First-principles data

Compound  Space group  Case  Functional  Remark  Result  experiment
MgPbCSe  R3m, rhombohedral  neutral selenium on the carbon site, supercell of 28 atoms  PBEsol  -  mean radial displacement of the defect's first coordination shell (positive outward) 0.328 Å; displacement d_max of the most displaced host atom 0.403 Å  -
ordered Al0.625Ga0.375As0.5Sb0.5  Pm, monoclinic  -  PET-MAD-S 1.6 (machine-learned potential)  -  bulk modulus B0 58 GPa  -
MgCdHg3ZnTe6  P1  -  HSEsol  doubtful: it includes the strain energy of another functional's geometry  E_mix (ref. Cd2Hg3ZnTe6 and Mg2Hg3ZnTe6, both Cm) 0.009 meV atom⁻¹  -
HgP4  P21/c, monoclinic  (010) facet, t_film = 7.8 Å  r2SCAN  -  E_vac − E_VBM 5.08 eV  -
magnesium silicide  -  (110) thin film, ~11 Å thick, outermost Mg replaced by Pb  PBE  -  nearest-neighbor distance averaged over all atoms 2.752 Å; vertical height h between the lowest and highest atoms 9.786 Å; minimum distance d_min from a substitution site to any atom in the rest of the slab 2.817 Å  -
GeSb2SeTe3  R3m  sheet, 1 layer  HSE06@PBE  -  computed lowest direct band-gap energy E_dir 1.225 eV  -
GeSb2Se4  R3m  sheet, 1 layer  r2SCAN+rVV10  doubtful  electron affinity (EA) 4.71 eV  -
CrB-type YGe  Cmcm  -  SCAN  doubtful: it includes the strain energy of another functional's geometry  formation energy per atom -1.00 eV atom⁻¹  -
CuSn3O4  P4mm, tetragonal  aluminum on the tin site (site 3 of 3), dopant: Al, 8.33%  LDA  -  density of states N(E) averaged over approximately EF ± 0.4 eV 0.127 states/eV per atom  -
ordered W0.5Mo0.5STe  Cm, monoclinic  -  r2SCAN+D3(BJ)  -  volume 22.2 A^3/atom  -
Co2IrAl3  P-3m1, trigonal  -  LDA  doubtful: it includes the strain energy of another functional's geometry  E_mix (ref. CoAl and IrAl, both Pm-3m) 9.699 meV atom⁻¹  -
ordered CdS0.8Se0.2  Cm, monoclinic  manganese on the cadmium site (site 3 of 5), site fraction 1/15  HSE03  -  computed widest band gap in the vicinity of the Fermi level 1.633 eV; computed energy gap between occupied and unoccupied states 1.633 eV; net spin magnetisation per cell 5 μ_B; max. atomic spin moment ms 4.410 μ_B  -
TiNiSi2  Pmn21, orthorhombic  (100) facet, t_film = 5.7 Å  PBE  -  nearest-neighbor distance averaged over all atoms 2.417 Å; film thickness measured between the outermost atomic centers 4.102 Å; shortest interatomic distance 2.314 Å  -
YPt2Si2  P4/nmm  neutral Pt-on-Y antisite, 30-atom cell, from the pure elements  PBEsol  -  formation energy 4.10 eV  -
InCu3O2  R-3m  -  PBE  -  Hill shear modulus 8.43 GPa; E_Hill 23.85 GPa; C11 64.74 GPa; C12 37.09 GPa; C13 39.37 GPa; C33 59.33 GPa  -
titanium orthosilicate  C2/m, monoclinic  (100) facet, t_film = 13.3 Å  r2SCAN  -  electron affinity (EA) 4.21 eV  -
ScTaRuFe  P4mm, tetragonal  (110) facet, t_film = 4.4 Å  SevenNet-l3i5 (machine-learned potential)  -  E_surf 1.48 J m-2  -
Nb3V3As2  R32  -  HSE06  -  computed bandgap energy 0.00 eV  -
Ga3PAs2  P3m1  neutral As vacancy (site 2 of 2), under +0.5% of biaxial strain in the (0001) plane ({111} on the underlying cubic axes), 24-atom cell, from the pure elements  r2SCAN  doubtful: it includes the strain energy of another functional's geometry  formation energy 3.66 eV  -
ordered Ta0.5Nb0.5SSe  P-6m2, hexagonal  neutral niobium vacancy, supercell of 24 atoms  PBEsol  -  density of states N(E) averaged over approximately EF ± 0.4 eV 0.632 states/eV per atom  -
CoAg2Al3  P3m1  Ge substituting for Al (site 3 of 3), 1 in 12  SCAN  -  density of states N(E) averaged over approximately EF ± 0.4 eV 0.391 states/eV per atom; spin polarisation of the electronic states near the Fermi level -21.56 %; net spin magnetisation per cell 3.933 μ_B; max. atomic spin moment ms 1.202 μ_B  -
PbSi4C5  I-4, tetragonal  neutral silicon interstitial, supercell of 30 atoms  r2SCAN  doubtful  computed energy gap between occupied and unoccupied states 0.213 eV  -
YGaAl2N4  P-42m, tetragonal  neutral gallium on the aluminum site, 32-atom simulation cell, with respect to the elemental phases  SevenNet-0 (machine-learned potential)  -  formation energy 1.70 eV  -
ordered W0.25Mo0.75S2  Pm, monoclinic  2D sheet, 2 monolayers  PBE+D3(BJ)  doubtful  electron affinity (EA) 4.08 eV  -
ordered Ga0.5Al0.5N  P3m1, trigonal  neutral gallium vacancy (site 2 of 2), supercell of 32 atoms  PBE  -  mean radial displacement of the defect's first coordination shell (positive outward) 0.182 Å; displacement d_max of the most displaced host atom 0.210 Å  -
PbPd2As2  P4/nmm  -  PBE  -  volume 20.4 A^3/atom  -
BaFe2P2O8  P-1, triclinic  (100) facet, t_film = 8.1 Å  PBE  -  nearest-neighbor distance averaged over all atoms 1.713 Å; film thickness measured between the outermost atomic centers 7.204 Å; shortest interatomic distance 1.525 Å  -
ScGa2AlO6  R3, rhombohedral  neutral aluminum vacancy, supercell of 40 atoms  PBE  -  mean radial displacement of the defect's first coordination shell (positive outward) 0.230 Å; displacement d_max of the most displaced host atom 0.268 Å  -
monoclinic GaAlO3  -  (100) facet, t_film = 5.8 Å  PBEsol  -  E_vac − E_VBM 6.86 eV  -
ordered Cd0.4Hg0.6Se0.2Te0.8  Imm2, orthorhombic  (100) facet, t_film = 9.1 Å  PBE  -  computed lowest direct band-gap energy E_dir 0.987 eV  -
Al3GaAs4  P-43m  -  LDA  -  computed bandgap energy 1.07 eV  Ga0.25Al0.75As (alloy, F-43m): band gap 2.0 eV (300 K, indirect, Schottky barrier photoresponse)
BiSb3SeTe5  Cm, monoclinic  sulfur on the selenium site, site fraction 1/4  PBE+D3(BJ)  -  substitution energy E_sub -0.09 eV  -